First-principles data

formula  symmetry  system  functional  remark  result
rock-salt cesium bromide(001) surface  -  3.6 Å thick layer  revPBE+D3(BJ)  doubtful: it includes the strain energy of another functional's geometry  γ_surf 0.2 J m⁻²
Sn2GeSeTe2  P3m1, no. 156  As substituting for Te (6-fold site), substituted fraction x = 1/8  DFT (LDA)  -  calculated occupied-unoccupied gap 0.000 eV